First-principles data

Q: What does HSE give for tetragonal La2AsTe in P4/mmm, #123 (in the La2AsSe lattice)?
A: The calculated electronic band gap is 0.00 eV.

Q: What does HSE give for triclinic CuGeF6 in P-1, #2 (-0.5% (001) biaxial strain)?
A: The calculated electronic band gap is 4.55 eV.

Q: What does GLLB-SC give for rhombohedral TlHF2 in R-3m, #166 (uniaxial ε_[0001] = +1%, ε_⊥ = 0)?
A: The calculated electronic band gap is 7.32 eV.

Q: What does TASK give for tetragonal YInAl2N4 in I-4, #82 (under biaxial strain of +4.5% in the (001) plane, other dimensions fixed)?
A: The calculated electronic band gap is 2.41 eV.